Formula & System & Functional & Remark & Result \\
\hline
amorphous gallium zinc oxide with an atomic Ga:Zn ratio of 5:1 & 13 O atoms (those within 4 Å of the defect) at interstitial H (charge -1; as H on metal; nearest metals Ga at 1.7 Å, Ga at 1.9 Å, Ga at 2.7 Å, Ga at 3.3 Å and Ga at 3.4 Å) & DFT-r2SCAN & not checked against measurements; a learned potential made the glass; usually not the lowest form at this charge; without the cell's charged background, about 0.2 eV higher per unit of positive charge & site-averaged initial-state O 1s CLBE shift relative to the same sites without the defect -0.19 eV \\
amorphous gallium zinc oxide with an atomic Ga:Zn ratio of 1:5 & 13 O atoms (those within 4 Å of the defect) at an O vacancy holding two H (charge 0; as two H on metals; the missing O was bonded to 1 Ga and 3 Zn; nearest metals Zn at 1.6 Å, Ga at 2.0 Å, Zn at 2.2 Å, Zn at 2.3 Å and Ga at 3.3 Å) & DFT-r2SCAN & not checked against measurements; a learned potential made the glass & site-averaged initial-state O 1s CLBE shift relative to the same sites without the defect -0.09 eV \\
amorphous Al$_2$O$_3$ on an amorphous In$_3$GaZn$_2$O$_8$ substrate & model's 2 O atoms bonded to two Al, one In and one Zn in the amorphous Al2O3 in a stack & PBEsol on HSE06 geometries & atoms' shifts narrowly missed their lab check; one small model of the interface & mean initial-state O 1s core-level shift (CLS), referenced to the average BE inside the a-Al$_2$O$_3$ 0.77 eV; lowest value of the initial-state O 1s core-level shift (CLS) with the mean line inside the a-Al$_2$O$_3$ layer taken as zero 0.68 eV; maximum initial-state O 1s core-level shift relative to the mean line inside the amorphous Al$_2$O$_3$ 0.87 eV \\
non-crystalline In–Ga–Zn oxide with [In]:[Ga]:[Zn] = 4:1:1 & 11 O atoms (those within 4 Å of the defect) at interstitial H (charge -1; as H on metal; nearest metals Zn at 1.7 Å, In at 1.9 Å, In at 3.1 Å, Zn at 3.2 Å and In at 3.2 Å) & DFT-r2SCAN & not checked against measurements; a learned potential made the glass; usually not the lowest form at this charge; without the cell's charged background, about 0.2 eV higher per unit of positive charge & site-averaged initial-state O 1s CLBE shift relative to the same sites without the defect 0.06 eV \\
non-crystalline In–Ga–Zn oxide with [In]:[Ga]:[Zn] = 3:2:1 & 11 non-hydroxyl O atoms (those within 4 Å of the defect) at interstitial H (charge +1; as a hydroxyl; nearest metals Ga at 2.4 Å, In at 2.5 Å, In at 2.8 Å, In at 2.9 Å and In at 3.0 Å) & DFT-r2SCAN & not checked against measurements; a learned potential made the glass; without the cell's charged background, about 0.2 eV higher per unit of positive charge & site-averaged initial-state O 1s CLBE shift relative to the same sites without the defect 0.16 eV \\
non-crystalline In–Ga–Zn oxide with [In]:[Ga]:[Zn] = 5:1:6 & 14 O atoms (those within 4 Å of the defect) at an O vacancy holding one H (charge -1; as H on metal; the missing O was bonded to 2 In and 1 Ga; nearest metals Ga at 1.6 Å, In at 1.7 Å, In at 2.4 Å, Zn at 3.3 Å and Zn at 3.7 Å) & DFT-r2SCAN & not checked against measurements; a learned potential made the glass; it may ionize in a larger cell; metals trap two of the electrons, and in HSE06 such forms are almost never as stable as charge +1; without the cell's charged background, about 0.2 eV higher per unit of positive charge & site-averaged initial-state O 1s CLBE shift relative to the same sites without the defect -0.12 eV \\
amorphous indium zinc oxide with an atomic In:Zn ratio of 1:1 & 90 O atoms, defect-free, quenched sample 6 & DFT-r2SCAN & not checked against measurements; a learned potential made the glass & mean O 1s core-level binding-energy shift in the initial-state approximation for the 7 sites coordinated by 2 In and 1 Zn, referenced to the mean of all O sites -0.10 eV; mean O 1s core-level binding-energy shift in the initial-state approximation for the 32 sites coordinated by 2 In and 2 Zn, referenced to the mean of all O sites 0.02 eV; site-averaged O 1s binding energy shift ΔE$_B$ neglecting final-state effects for the 5 atoms with a first coordination shell of 3 In, relative to the overall O average -0.34 eV; mean O 1s core-level binding-energy shift in the initial-state approximation for the 16 sites coordinated by 3 In and 1 Zn, referenced to the mean of all O sites 0.10 eV; mean O 1s core-level binding-energy shift in the initial-state approximation for the 3 sites coordinated by 3 In and 2 Zn, referenced to the mean of all O sites -0.10 eV; site-averaged O 1s binding energy shift ΔE$_B$ neglecting final-state effects for the 7 atoms with a first coordination shell of 4 In, relative to the overall O average 0.05 eV \\
amorphous indium zinc oxide with an atomic In:Zn ratio of 1:2 & 13 O atoms (those within 4 Å of the defect) at an O vacancy holding one H (charge -1; as H on metal; the missing O was bonded to 2 In and 2 Zn; nearest metals Zn at 1.9 Å, In at 2.1 Å, Zn at 2.4 Å, In at 2.5 Å and Zn at 2.9 Å) & DFT-r2SCAN & not checked against measurements; a learned potential made the glass; it may ionize in a larger cell; metals trap two of the electrons, and in HSE06 such forms are almost never as stable as charge +1; includes a lasting rearrangement of the glass; without the cell's charged background, about 0.2 eV higher per unit of positive charge & site-averaged initial-state O 1s CLBE shift relative to the same sites without the defect 0.00 eV \\